DFT (PBEsol) run on monoclinic (P21/c) HfO2 with Lu on 18.8% of the cation sites and compensating vacancies on 4.69% of the O sites, stress-free, one quasi-random Hf26Lu6O61 cell finished: average clamped static dielectric constant = 17.1, lowest principal static dielectric constant at constant strain = 15.1, middle principal static relative permittivity at fixed strain = 17.6, largest principal static dielectric constant at fixed strain = 18.6
DFT (PBEsol) run on Pca2₁ ZrO2 with 6.25% Y on cation sites, compensated by vacancies on 1.56% of O sites, (001) film, -2% biaxial strain, one Zr30Y2O63 SQS (remark: not checked against measurements) finished: average clamped static dielectric constant = 25.2, static dielectric constant normal to the film at fixed strain = 29.0, direction-averaged optical permittivity = 5.43, ε11^S (static, a = long axis) = 21.0, b-axis static k value at fixed strain = 25.7, static dielectric constant along the polar c axis at fixed strain = 29.0
DFT (PBEsol) run on Pca2₁ HfO2 with 6.25% Gd on cation sites, compensated by vacancies on 1.56% of O sites, (001) film, -3% biaxial strain, one Hf30Gd2O63 SQS (remark: not checked against measurements) finished: average clamped static dielectric constant = 20.9, static dielectric constant normal to the film at fixed strain = 22.9, direction-averaged optical permittivity = 5.12, ε11^S (static, a = long axis) = 18.1, b-axis static k value at fixed strain = 21.6, static dielectric constant along the polar c axis at fixed strain = 22.9
DFT-LDA run on Al,Ce-codoped t-HfO2 (P42/nmc) with 6.25% Al and 3.12% Ce on the cation sublattice and 1.56% of O sites vacant for charge compensation, zero external stress, random alloy modelled by one Hf29Al2CeO63 SQS (remark: the same calculation in r2SCAN+rVV10 missed its lab check; the tetragonal cell is distorted, and is tetragonal only on average) finished: average clamped static dielectric constant = 35.5, lowest principal static dielectric constant at constant strain = 19.9, middle principal static relative permittivity at fixed strain = 39.1, largest principal static dielectric constant at fixed strain = 47.5
DFT (PBEsol) run on polar Pca2₁ phase of Hf0.5Zr0.5O2 with 6.25 cat.% La and 6.25 cat.% Ta, zero external stress, random alloy modelled by one Hf14Zr14La2Ta2O64 SQS finished: average clamped static dielectric constant = 26.2, ε11^S (static, a = long axis) = 22.8, b-axis static k value at fixed strain = 29.2, static dielectric constant along the polar c axis at fixed strain = 26.6
DFT-LDA run on tetragonal (P42/nmc) ZrO2 with Ge on 6.25% of the cation sites, clamped to the polar phase's (111) plane at -3% biaxial strain, in its own lowest orientation, one quasi-random Zr30Ge2O64 cell (remark: the same calculation in r2SCAN+rVV10 missed its lab check) finished: average clamped static dielectric constant = 30.2, strain-clamped static relative permittivity normal to the film, c axis at about 55° to the normal = 35.1, lowest principal static dielectric constant at constant strain = 19.6, middle principal static relative permittivity at fixed strain = 30.6, largest principal static dielectric constant at fixed strain = 40.5
DFT (r2SCAN) run on Pca2₁ Hf0.5Zr0.5O2 with 6.25% Ca on cation sites, compensated by vacancies on 3.12% of O sites, (111) film, 0% biaxial strain, one Hf15Zr15Ca2O62 SQS (remark: not checked against measurements) finished: average clamped static dielectric constant = 23.5, static dielectric constant normal to the film at fixed strain = 23.9, direction-averaged optical permittivity = 4.73, ε11^S (static, a = long axis) = 20.5, b-axis static k value at fixed strain = 24.2, static dielectric constant along the polar c axis at fixed strain = 25.8
hybrid DFT (HSE06) run on Y–Sc co-doped polar o-phase ZrO2 (Pca2_1) with Y on 3.12% and Sc on 3.12% of cation sites, compensated by vacancies on 1.56% of O sites, zero external stress, random alloy modelled by one Zr30YScO63 SQS finished: average clamped static dielectric constant = 24.5, ε11^S (static, a = long axis) = 20.7, b-axis static k value at fixed strain = 26.0, static dielectric constant along the polar c axis at fixed strain = 26.9
DFT-LDA run on polar Pca2₁ phase of ZrO2 with 3.12 cat.% Lu and 3.12 cat.% Ta, zero external stress, random alloy modelled by one Zr30LuTaO64 SQS finished: average clamped static dielectric constant = 24.5, ε11^S (static, a = long axis) = 21.4, b-axis static k value at fixed strain = 26.9, static dielectric constant along the polar c axis at fixed strain = 25.4
DFT (PBEsol) run on vacancy-compensated B-doped ZrO2 (monoclinic, P21/c) with 12.5% B on cation sites and 3.12% vacancies on O sites, zero external stress, random alloy modelled by one Zr28B4O62 SQS finished: average clamped static dielectric constant = 18.2, lowest principal static dielectric constant at constant strain = 15.9, middle principal static relative permittivity at fixed strain = 18.8, largest principal static dielectric constant at fixed strain = 19.9
DFT (r2SCAN) run on Ti-doped t-Hf0.5Zr0.5O2 (P42/nmc, 3.12% Ti on cation sites), zero external stress, random alloy modelled by one Zr16Hf15TiO64 SQS (remark: the same calculation in r2SCAN+rVV10 missed its lab check; functionals disagree widely) finished: average clamped static dielectric constant = 73.5, lowest principal static dielectric constant at constant strain = 18.0, middle principal static relative permittivity at fixed strain = 98.5, largest principal static dielectric constant at fixed strain = 103.9
DFT-LDA run on tetragonal (P42/nmc) HfO2 with La on 3.12% of the cation sites and F on 1.56% of the anion sites, stress-free, one quasi-random Hf31LaO63F cell (remark: the same calculation in r2SCAN+rVV10 missed its lab check; the tetragonal cell is distorted, and is tetragonal only on average) finished: average clamped static dielectric constant = 42.7, lowest principal static dielectric constant at constant strain = 20.0, middle principal static relative permittivity at fixed strain = 48.7, largest principal static dielectric constant at fixed strain = 59.5
r2SCAN+rVV10 with PBEsol's Born charges and ε∞ run on rutile TiO2 with 3 Hf for Ti in 8 formula units, one quasi-random cell, stress-free, space group Imm2, the ideal rutile cell's axes a ≤ b, single domain at 0 K and fixed strain (remark: this method missed its lab check; the cell is polar, so this may be a frozen ferroelectric's response; undoped rutile TiO2 comes out much too soft) finished: isotropic average of the static dielectric tensor = 64.9, static dielectric tensor component εaa = 58.5, static dielectric tensor component εbb = 58.5, static permittivity parallel to the c axis = 77.7
DFT-LDA run on rutile-phase TiO2 containing 2 Al in place of Ti and 1 vacant O site per 16 formula units, lowest arrangement found, (001) film at +1% biaxial strain, space group Fmm2, the ideal rutile cell's axes a ≤ b, single domain at 0 K and fixed strain (remark: the same calculation in r2SCAN+rVV10 missed its lab check; the rutile cell can't hold a distortion that may lower it; a very soft mode makes the permittivity uncertain normal to the film; functionals disagree over twofold along one direction; functionals disagree on whether it's polar; the cell is polar, so this may be a frozen ferroelectric's response; undoped rutile TiO2 comes out much too soft) finished: isotropic average of the static dielectric tensor = 498, zero-frequency dielectric constant for E ⊥ film plane = 1260, static dielectric tensor component εaa = 115, static dielectric tensor component εbb = 115, static permittivity parallel to the c axis = 1260
r2SCAN+rVV10 run on tetragonal (P42/nmc) Hf0.5Zr0.5O2 with uncompensated vacancies on 1.56% of the O sites, clamped to the polar phase's (111) plane at 0% biaxial strain, in its own lowest orientation, one quasi-random Hf16Zr16O63 cell (remark: this method missed its lab check) finished: average clamped static dielectric constant = 60.5, strain-clamped static relative permittivity normal to the film, c axis at about 55° to the normal = 66.1, lowest principal static dielectric constant at constant strain = 17.7, middle principal static relative permittivity at fixed strain = 71.1, largest principal static dielectric constant at fixed strain = 92.7
hybrid DFT (HSE06) run on P21/c-phase ZrO2 with 3.12% of the cation sites taken by Sc and 1.56% of the anion sites taken by Cl, zero external stress, random alloy modelled by one Zr31ScO63Cl SQS finished: average clamped static dielectric constant = 19.7, lowest principal static dielectric constant at constant strain = 16.5, middle principal static relative permittivity at fixed strain = 20.6, largest principal static dielectric constant at fixed strain = 22.0
r2SCAN+rVV10 with PBEsol's Born charges and ε∞ run on perovskite-type CaTiO3, (001) film clamped to the lattice of LaNiO3, space group P21/m, pseudocubic axes a ≤ b, single domain at 0 K and fixed strain (remark: this method missed its lab check; a very soft mode makes the permittivity uncertain normal to the film; functionals disagree over twofold along one direction; r2SCAN+rVV10 overestimates undoped CaTiO3's permittivity) finished: isotropic average of the static dielectric tensor = 420, zero-frequency dielectric constant for E ⊥ film plane = 570, static dielectric tensor component εaa = 330, static dielectric tensor component εbb = 358, static permittivity parallel to the c axis = 570
r2SCAN+rVV10 run on Pca2₁ ZrO2 with 12.5% Gd on cation sites, compensated by vacancies on 3.12% of O sites, (111) film, +2% biaxial strain, one Zr28Gd4O62 SQS (remark: not checked against measurements; the polar phase is strongly distorted; a more distorted form of the stress-free polar phase is lower; linear only in small fields) finished: average clamped static dielectric constant = 35.7, static dielectric constant normal to the film at fixed strain = 33.7, ε11^S (static, a = long axis) = 22.4, b-axis static k value at fixed strain = 30.8, static dielectric constant along the polar c axis at fixed strain = 54.0
DFT (PBEsol) run on anatase TiO2 with 2 In for Ti and 2 Cl for O in 8 formula units, lowest arrangement found, stress-free, space group Cm, the ideal anatase cell's axes a ≤ b, single domain at 0 K and fixed strain (remark: the same calculation in r2SCAN+rVV10 missed its lab check; the anatase cell is probably only metastable) finished: isotropic average of the static dielectric tensor = 16.6, static dielectric tensor component εaa = 19.6, static dielectric tensor component εbb = 13.3, static permittivity parallel to the c axis = 16.9
hybrid DFT (HSE06) run on vacancy-compensated Ba-doped HfO2 (monoclinic, P21/c) with 3.12% Ba on cation sites and 1.56% vacancies on O sites, zero external stress, random alloy modelled by one Hf31BaO63 SQS finished: average clamped static dielectric constant = 17.4, lowest principal static dielectric constant at constant strain = 14.8, middle principal static relative permittivity at fixed strain = 18.3, largest principal static dielectric constant at fixed strain = 19.0
DFT (PBEsol) run on TiO2:Y,Cl (rutile, 1 Y_Ti + 1 Cl_O in 8 f.u.), lowest-energy configuration found, relaxed at zero stress, space group Cm, ideal rutile axes a ≤ b, single domain, clamped, 0 K (remark: the same calculation in r2SCAN+rVV10 missed its lab check; the cell is polar, so this may be a frozen ferroelectric's response; undoped rutile TiO2 comes out much too soft) finished: isotropic average of the static dielectric tensor = 76.4, static dielectric tensor component εaa = 97.9, static dielectric tensor component εbb = 87.2, static permittivity parallel to the c axis = 44.2
hybrid DFT (HSE06) run on Pca2₁ ZrO2 with 9.38% Co on cation sites, compensated by vacancies on 4.69% of O sites, zero external stress, random alloy modelled by one Zr29Co3O61 SQS finished: average clamped static dielectric constant = 23.3, ε11^S (static, a = long axis) = 21.0, b-axis static k value at fixed strain = 23.7, static dielectric constant along the polar c axis at fixed strain = 25.1
r2SCAN+rVV10 run on t-HfO2:Nd (P42/nmc) with 12.5% Nd on the cation sublattice and 3.12% charge-compensating V_O on the O sublattice, zero external stress, random alloy modelled by one Hf28Nd4O62 SQS (remark: this method missed its lab check; the tetragonal cell is distorted, and is tetragonal only on average; the cell is held, and may deform if free; linear only in small fields) finished: average clamped static dielectric constant = 42.0, lowest principal static dielectric constant at constant strain = 24.0, middle principal static relative permittivity at fixed strain = 44.9, largest principal static dielectric constant at fixed strain = 57.3
DFT-LDA run on polar orthorhombic (Pca21) HfO2 with Ba on 3.12% of the cation sites and compensating vacancies on 1.56% of the O sites, (001) film at +3% biaxial strain, one quasi-random Hf31BaO63 cell (remark: not checked against measurements) finished: average clamped static dielectric constant = 25.5, static dielectric constant normal to the film at fixed strain = 25.5, direction-averaged optical permittivity = 5.12, ε11^S (static, a = long axis) = 21.8, b-axis static k value at fixed strain = 29.0, static dielectric constant along the polar c axis at fixed strain = 25.5